DFT results

Ba2 Ca2 O2 Se1 Te1 [#156]; SevenNet-0 (machine-learned potential); single-crystal elastic constant C44 16.72 GPa; ν (Hill average) 0.347; polycrystalline P-wave velocity 3.848 km/s; shear sound speed (polycrystalline) 1.864 km/s; Debye temperature ΘD from the average sound velocity 201.1 K
Cl6 Na1 Rb1 Sr2 [#146]; PET-OMAD-S (machine-learned potential); single-crystal elastic constant C44 13.72 GPa; ν (Hill average) 0.299; polycrystalline P-wave velocity 3.603 km/s; shear sound speed (polycrystalline) 1.928 km/s; Debye temperature ΘD from the average sound velocity 203.4 K
F6 In1 Mo1 Zn1 [#149]; mBEEF; hole eff. mass (directional harmonic avg.) 3.417 mₑ; highest spin magnetic moment among all atomic sites 2.618 μB
Al1 Zn1 Zr2 [#139]; SCAN; density of states within about 0.2 eV of the Fermi energy 0.715 states/eV per atom; mean Fermi velocity ⟨vF⟩ 4.106 10⁵ m/s
ordered PtGe0.5Si0.5 [#8]; mBEEF (remark: doubtful); mean Fermi velocity ⟨vF⟩ 10.91 10⁵ m/s
MnFe2Co3 [P4/mmm]; TM (remark: doubtful: it includes the strain energy of another functional's geometry); formation enthalpy -0.12 eV per atom
Lu2 O6 Sc1 Sn3 [#12]; LDA; density of states within about 0.4 eV of the Fermi energy 0.128 states/eV per atom
Ge6 S1 Se1 Te4 [#156], (0001)-plane biaxial strain: -2%; r2SCAN+rVV10; volume per atom 24.9 Å³ per atom
F6 Ni1 Pd1 [#148], +1.5% shear, axes [0001] and [11-20]; PBEsol (remark: without LO-TO splitting); highest Γ-point phonon frequency 560 cm-1
As1 I4 P3 Te4 [#156]; HSE06+D3; theoretical VBM–CBM gap 1.27 eV
MgIn2Se4 (magnesium indium selenide) [#166]; HSE06+D3(BJ); theoretical VBM–CBM gap 1.33 eV
C1 Mn1 Y2 Zn1 [#123]; r2SCAN; density of states within about 0.4 eV of the Fermi energy 0.634 states/eV per atom; spin polarization P close to the Fermi level 4.11 %; highest spin magnetic moment among all atomic sites 3.222 μB
C1 N4 Nb4 W1 [#187]; HSE06; formation enthalpy -0.88 eV per atom
Ir1 Mg1 Ru1 Ti1 [#44]; SCAN+rVV10; density of states within about 0.4 eV of the Fermi energy 0.652 states/eV per atom
Cd1 La1 Pd2 [#166]; HSE06; theoretical VBM–CBM gap 0.00 eV
Mo1 Nb3 [#63]; PBEsol; volume per atom 16.8 Å³ per atom